HISS gives silver interstitial near the heterointerface of an amorphous HfO2 film on amorphous InGaZn4O7 (3.7 Å into the amorphous InGaZn4O7 from interface 2, bonded to 4 O at charge +5, bonded to 3 O + 3 Zn at charge +1) (remark: one site in one model; includes a wider rearrangement of the stack; involves a charge at which the stack's own anions bond to each other; the defect moves or rebonds away from this site; not converged with the cell's size; its depth differs with its charge) a (+5/+3) charge transition level above the VBM of amorphous InGaZn4O7 of 1.18 eV.